r²SCAN+rVV10 run on 6-atom Pd cluster on the Ag(111) surface, lowest-energy geometry found, no chemical reaction with the support (remark: this method missed its lab check; rests on an intact structure that is metastable against reacting with the surface) finished: island binding energy per atom with respect to well-separated adatoms (> 0 if bound) = 0.60 eV, detachment energy of one atom to an isolated adatom = 0.85 eV, Eb/n relative to isolated gas-phase atoms (positive = bound) = 3.66 eV, splitting energy into 4-atom + 2-atom adsorbed clusters = 1.23 eV, splitting energy into 3-atom + 3-atom adsorbed clusters = 1.26 eV
r²SCAN+rVV10 run on gold cluster (n = 4) on a bare RuAl(110) substrate, lowest-energy geometry found, no chemical reaction with the support (remark: this method missed its lab check; a larger cell may hold a lower, longer shape; the program warned about an electronic state; the slab's magnetism may be an artefact) finished: island binding energy per atom with respect to well-separated adatoms (> 0 if bound) = 0.18 eV, detachment energy of one atom to an isolated adatom = 0.36 eV, formation energy per atom relative to the bulk metal = -0.04 eV, Eb/n relative to isolated gas-phase atoms (positive = bound) = 3.85 eV, splitting energy into 2-atom + 2-atom adsorbed clusters = 0.52 eV
r²SCAN+rVV10 run on Ir_4 on the (101) surface of α-cristobalite SiO2 bearing 4.9 Cl atoms per nm², lowest-energy geometry found, no chemical reaction with the support (remark: this method missed its lab check; a much lower form may have been missed; rests on an intact structure that is metastable against reacting with the surface; the flat form may be barely stable, or a saddle; the heaped form may be barely stable, or a saddle) finished: island binding energy per atom with respect to well-separated adatoms (> 0 if bound) = 2.13 eV, detachment energy of one atom to an isolated adatom = 3.42 eV, formation energy per atom relative to the bulk metal = 3.85 eV, Eb/n relative to isolated gas-phase atoms (positive = bound) = 3.73 eV
RPBE run on a 3-atom Pt cluster on TiN(111), with a full layer of F in the places of the next N, lowest form found, including any reaction with the surface (remark: the same calculation in r2SCAN+rVV10 missed its lab check; it reacts with the surface, and a lower structure may well be missing; an idealized termination) finished: island binding energy per atom with respect to well-separated adatoms (> 0 if bound) = 1.60 eV, formation energy per atom relative to the bulk metal = 0.66 eV
r²SCAN+rVV10 run on 2-atom Mo nanocluster on adsorbate-free beta-Si3N4(0001), lowest-energy geometry found, no chemical reaction with the support (remark: this method missed its lab check; an atom lies within the surface; the intact adatom is only metastable; the surface is metastable, as it has a lower form) finished: island binding energy per atom with respect to well-separated adatoms (> 0 if bound) = 0.07 eV, detachment energy of one atom to an isolated adatom = 0.14 eV
r²SCAN+rVV10 run on zinc cluster (n = 3) on a bare InP(110) substrate, lowest-energy geometry found, no chemical reaction with the support (remark: this method missed its lab check; may include a change of the surface itself; the intact adatom is only metastable) finished: island binding energy per atom with respect to well-separated adatoms (> 0 if bound) = 0.07 eV, detachment energy of one atom to an isolated adatom = 0.35 eV
r²SCAN+rVV10 run on Ag_2 adsorbed on pristine CoSi2(111) with an outermost Si-Co-Si trilayer, lowest-energy geometry found, no chemical reaction with the support (remark: this method missed its lab check) finished: island binding energy per atom with respect to well-separated adatoms (> 0 if bound) = -0.30 eV, detachment energy of one atom to an isolated adatom = -0.60 eV, formation energy per atom relative to the bulk metal = 0.03 eV, Eb/n relative to isolated gas-phase atoms (positive = bound) = 3.14 eV
r²SCAN+rVV10 run on 3-atom aluminum nucleus on the surface of monolayer MoSe2, lowest-energy geometry found, no chemical reaction with the support (remark: this method missed its lab check) finished: island binding energy per atom with respect to well-separated adatoms (> 0 if bound) = 0.47 eV, detachment energy of one atom to an isolated adatom = 1.02 eV, formation energy per atom relative to the bulk metal = 1.89 eV, Eb/n relative to isolated gas-phase atoms (positive = bound) = 1.85 eV
rev-vdW-DF2 run on Nb_5 on bare Ge(100)-p(2×2) featuring buckled surface dimers, no passivation, lowest-energy geometry found, no chemical reaction with the support (remark: the same calculation in r2SCAN+rVV10 missed its lab check; may include a change of the surface itself; an atom lies within the surface; rests on an intact structure that is metastable against reacting with the surface) finished: island binding energy per atom with respect to well-separated adatoms (> 0 if bound) = 0.27 eV, detachment energy of one atom to an isolated adatom = -0.34 eV
rev-vdW-DF2 run on ruthenium cluster (n = 3) on a bare GaN(10-10) substrate, lowest-energy geometry found, no chemical reaction with the support (remark: the same calculation in r2SCAN+rVV10 missed its lab check; the intact adatom is only metastable; the flat form isn't level) finished: island binding energy per atom with respect to well-separated adatoms (> 0 if bound) = 1.15 eV, detachment energy of one atom to an isolated adatom = 0.97 eV
r²SCAN+rVV10 run on 2-atom Fe cluster adsorbed on H-passivated Si(100)-2×1, one H bonded to every dimer atom, most stable isomer identified, with any surface reaction (remark: this method missed its lab check; an atom lies within the surface; the lowest form lies wholly beneath the top layer; it reacts with the surface, and a lower structure may well be missing) finished: island binding energy per atom with respect to well-separated adatoms (> 0 if bound) = 0.12 eV, formation energy per atom relative to the bulk metal = 1.55 eV, Eb/n relative to isolated gas-phase atoms (positive = bound) = 3.33 eV
PBEsol run on 6-atom Sn cluster on bare C54-TiSi2(001), lowest-energy geometry found, no chemical reaction with the support (remark: the same calculation in r2SCAN+rVV10 missed its lab check; the thin slab distorts; the surface is metastable, as it has a lower form) finished: island binding energy per atom with respect to well-separated adatoms (> 0 if bound) = -0.04 eV, splitting energy into 4-atom + 2-atom adsorbed clusters = 0.08 eV